DFT results

yttrium bismuth indium oxide YBiIn2O6 (P-3m1) by MACE-MPA-0 (machine-learned potential) => energy of formation -2.11 eV per atom